Calculated properties

In3BiTe2 (space group I4/mmm) / r2SCAN+rVV10 / mean atomic volume 29.8 Å³/atom
GaNiTa4 (space group P4/mcc) / DFT-r2SCAN / mean atomic volume 16.2 Å³/atom
Y2BC2 (space group I4/mmm) / DFT-r2SCAN / mean atomic volume 14.5 Å³/atom
PtSrGe (space group P2_13) / r2SCAN+rVV10 / mean atomic volume 23.9 Å³/atom